With r2SCAN, we obtain for PdAuSn$_8$ in No. 21 (remark: doubtful: it includes the strain energy of another functional's geometry) a formation energy per atom of -0.06 eV per atom.
With PBEsol, we obtain for a neutral O interstitial (O$_{\mathrm{i}}$) in post-stishovite silica (under +0.8% of biaxial strain in the (100) plane, 24-atom cell) a largest displacement of a host atom of 0.803 Å.
Calculations on PbSiGeC in No. 24 with PBEsol yield a formation energy per atom of 0.58 eV per atom.
With LDA, we obtain for a two-dimensional crystal of HfPtSe$_4$ in No. 12 (2 layers) a calculated band gap E$_g$ of 0.39 eV.
Calculations on Lu$_4$IrCuZn$_2$ in No. 166 with r2SCAN yield a unit-cell edge length a of 4.807 Å, a unit-cell edge length c of 23.55 Å, a calculated density of 11.48 g/cm^3, an average distance from each atom to its closest neighbor of 2.919 Å and a shortest interatomic distance of 2.901 Å.
With PET-OMat-S (machine-learned potential), we obtain for a neutral P-on-Rh antisite in Rh2P in Fm-3m (24-atom cell, Rh-rich) a formation energy of 4.73 eV.
Calculations on the (110) surface of zinc-blende ZnSe in F-43m (12.0 Å film) with LDA (remark: doubtful: it includes the strain energy of another functional's geometry) yield a surface formation energy of 0.52 J/m^2. Measurements on it find a surface energy of 0.6 J/m² ((110) face, fracture energy, fracture experiments).
With HSE06, we obtain for a Si substitutional on P (Si$_{\mathrm{P}}$) (next to 1 Al and 3 Sc) in ScAlP$_2$ in No. 156 (5.56% Si) (remark: doubtful) a calculated largest energy gap near the Fermi level of 0.965 eV.
With PBE, we obtain for Ta substituting for Sn in SnSi2Ge3 in P3m1 (1 in 4) a density of states within about 0.4 eV of the Fermi energy of 0.184 states/eV per atom.
With PBEsol, we obtain for a (0001)-oriented surface of lonsdaleite (carbon) in No. 194 (12.5 Å film, hydrogen-capped) a slab thickness between the outermost non-H nuclei of 10.89 Å and a minimum interatomic distance excluding H atoms of 1.525 Å.
Calculations on In$_4$P$_3$Sb in No. 215 with PET-MAD-S 1.6 (machine-learned potential) yield a bulk modulus B$_0$ of 58 GPa.
With rSCAN, we obtain for WSiC$_2$ in No. 186 a density of states within about 0.4 eV of the Fermi energy of 0.365 states/eV per atom.
Calculations on the (010) surface of Ga3PAs2 in Imm2 (6.0 Å film) with LDA yield an electron affinity (EA) of 5.00 eV.
Calculations on CsErS4 in P4/nbm with r2SCAN (remark: not the ground state) yield a maximum spin magnetic moment on a single atom of 2.921 μB.
Calculations on a neutral Mo self-interstitial (Mo_i) in TaMo2ReS8 in Pmm2 (24-atom supercell) with LDA (remark: doubtful) yield a total spin moment per cell of 0.001 μB.
Calculations on a (110)-oriented surface of rock-salt silver chloride in No. 225 (15.4 Å film) with HSE06 yield an electron affinity (EA) of 4.05 eV. Experiment gives AgCl (Fm-3m) an electron affinity of 3 eV.
Calculations on a neutral Se-on-Pt antisite defect (Se$_{\mathrm{Pt}}$) in ZrPtS$_2$Se$_2$ in No. 156 (24-atom cell, from the pure elements) with rev-vdW-DF2 yield a formation energy of 1.73 eV.
Calculations on Sn$_5$ZnO$_6$ in No. 6 with r²SCAN+D3(BJ) yield a mean atomic volume of 17.2 Å^3/atom.
With PBEsol, we obtain for a (110)-oriented surface of sodium chloride (7.9 Å film) an average distance from each atom to its closest neighbor of 2.707 Å, a separation of the film's two opposite outermost atomic planes of 5.996 Å and a shortest interatomic distance of 2.688 Å.
Calculations on a (001)-oriented surface of iron diantimonide in No. 58 (4.7 Å film) with PBEsol (remark: doubtful) yield an average distance from each atom to its closest neighbor of 2.323 Å, a separation of the film's two opposite outermost atomic planes of 2.994 Å and a shortest interatomic distance of 1.940 Å.
Calculations on CrMo3C2N2 in P-6m2 with PBEsol yield a bulk modulus B$_0$ of 372 GPa.
Calculations on an In substitutional on Ge (In$_{\mathrm{Ge}}$) in Ti$_2$Ta$_2$Si$_3$Ge in No. 6 (1 in 4) with PBE yield a substitution energy of 0.99 eV.
Calculations on the (010) surface of HgP4 in P21/c (13.0 Å film) with PBEsol yield a surface formation energy of 0.65 J/m^2.
Calculations on a (100)-oriented surface of α-zirconium monosilicide (6.9 Å film) with PBEsol yield a surface formation energy of 2.56 J/m^2.